First-principles data

| formula | space group | system | functional | remark | result |
|---|---|---|---|---|---|
| GaMg2AgO4 | I-42m, #121 | - | HSE06 hybrid DFT | - | theoretical band gap 2.44 eV |
| GaSb3As4 | P-3m1 | - | HSE06 hybrid DFT | - | lowest zone-center optical phonon frequency (negative if imaginary) -125.0 cm⁻¹ |
| LaCaAuAg | F-43m | - | HISS | - | electronic density of states near the Fermi level (within about 0.2 eV) 0.694 states/eV per atom; mean carrier speed at the Fermi energy 5.416 10⁵ m/s; G_Hill 21.77 GPa; VRH Young's modulus 57.42 GPa; elastic stiffness constant C11 80.04 GPa; elastic stiffness constant C12 39.25 GPa |
| Ga2At3 | I41/amd, #141 | +1.5% equibiaxial strain in (110), other strain components zero | HSE06 hybrid DFT | - | energy relative to the unstrained structure 1.944 meV/atom; average in-plane stress (tensile positive) 0.525 GPa |
| Zn3HgSe2Te2 | R3m, #160 | under uniaxial strain of -1% in the [1-100] direction | r2SCAN meta-GGA | - | theoretical band gap 0.00 eV |
| Sc4S2TeSeH4 | C2/m | - | r2SCAN meta-GGA | - | m_h* (harmonic average over directions) 0.201 m_e |
| VCs2OF5 | I4mm, #107 | - | MACE-MPA-0 (machine-learned potential) | - | bulk elastic modulus 13 GPa |
| Mo2WO8 | P-3m1, #164 | biaxially strained by +1.5% in the (0001) plane | rVV10 | - | volume per atom 15.5 A^3/atom |
| GeSb2Se4 | R-3m, #166 | external pressure of 0.5 GPa | DFT-LDA | - | theoretical band gap 0.00 eV |
| Zn6Te5S | Cm, #8 | biaxially strained by +2% in the (001) plane | M05-2X | - | theoretical lowest direct bandgap 3.978 eV |
| ZrHf3Ba4O12 | P4/mmm, #123 | - | HSE06+BSE | - | lowest direct exciton binding energy 0.451 eV; E_X (lowest bright state) 4.593 eV; n at 589 nm including e–h interaction 2.174 |
| GaInMgTe2S2 | P1, #1 | - | DFT (PBEsol) | - | bulk elastic modulus 31 GPa |
| Mn2YGe2 | I4/mmm, #139 | - | HISS | - | theoretical band gap 0.00 eV |
| MgRbH2F | P4/mmm, #123 | under uniaxial strain of +0.75% in the [110] direction | SOGGA11 | without LO-TO splitting | highest phonon wavenumber at q = 0 (without LO–TO splitting) 809 cm⁻¹ |
| Sr2PdSn3 | Cm | - | r2SCAN meta-GGA | - | electronic density of states near the Fermi level (within about 0.2 eV) 0.309 states/eV per atom; isotropically averaged Drude plasma energy 2.648 eV; direction-averaged resistivity scaling figure of merit (ρ_0λ) 38.77 10⁻¹⁶ Ω m² |
| AuBiTe2 | R-3m, #166 | - | BLYP | - | volume per atom 44.3 A^3/atom |
| CuGdOSe | P4/nmm, #129 | - | HLE17 | - | total magnetic moment per atom 1.75 μB/atom |
| VZr2Se3Te3 | P3m1, #156 | - | HSE06 hybrid DFT | - | total magnetic moment per atom 0.18 μB/atom |
| Al2VZr | I4/mmm, #139 | at the lattice parameters of TiVAl2 | r2SCAN meta-GGA | - | lowest zone-center optical phonon frequency (negative if imaginary) 123.5 cm⁻¹; ρ_ab (phonon-limited, 300 K) 15.47 uOhm cm; c-axis resistivity due to electron-phonon scattering at 300 K 19.15 uOhm cm; EPC constant λ 0.383; mean free path of electrons at 300 K 8.181 nm |
| RhRbTe2 | R-3m, #166 | - | B1WC | - | theoretical lowest direct bandgap 1.429 eV |
| RhLiS2 | R-3m, #166 | - | DFT (PBEsol) | doubtful | ε_∞ (isotropic average) 13.24; static refractive index n(0) averaged over directions 3.639 |
| thallium(I) oxide | P-3m1, #164 | at the lattice parameters of Cs2O | r2SCAN+rVV10 | - | avg. NN distance r_NN 2.711 Å; mean distance between the thallium site and the 3 closest atoms 2.711 Å |
| SnAuPd4 | C2, #5 | - | HSE06 hybrid DFT | - | E_form -0.45 eV atom⁻¹ |
| thortveitite-type scandium pyrogermanate | - | biaxially strained by -3% in the (100) plane | optB88-vdW | - | volume per atom 12.3 A^3/atom |